First-principles data

Calculations on neutral Vac<sub>F</sub> (next to 1 Cd) in CsK<sub>2</sub>CdF<sub>5</sub> (Immm) (36 atoms/cell) with r2SCAN+rVV10 yield a total spin moment per cell of 1 μ_B and a maximum site-projected spin moment of 0.119 μ_B.